* La₃Rh₂AgIn₃ (space group P31m, no. 157), neutral La_In, supercell size: 27 atoms, reference: pure elements: PET-MAD-S 1.6 (machine-learned potential) E_f 1.0 eV
* RhNbO4, (001) film, about 13 Å thick (on the ordered crystal's own axes): TM ionization energy 5.8 eV
* Ba2Ti2PN3 (space group Imma): LDA (remark: doubtful: it includes the strain energy of another functional's geometry) heat of formation -1.6 eV per atom
* Sr₂Y₂Au₂SeS₅ (space group Pm, no. 6): HSE06 mean separation ⟨d⟩ between selenium and its 5 closest neighbors 2.942 Å, mean separation ⟨d⟩ between sulfur and its 5 closest neighbors 2.837 Å